DFT results

With HSE06 ΔSCF, we obtain for a Hf atom (bonded to 6 O at 1.96 to 2.41 Å; 2.8 Å from the defect's centre; 4.6 Å into the amorphous HfO2 from the interface) at interstitial H (charge +1; 3.3 Å into the amorphous HfO2 from the interface) in a stack of bilayer of a-HfO2 on top of a-InGaZnO4 (remark: atoms' shifts narrowly missed their lab check; one small model of the interface; the frozen core made Hf's shifts 21% too large in test molecules) a core-level Hf 4f binding-energy shift (relative to the mean line inside the amorphous HfO2 without the defect) of 0.29 eV.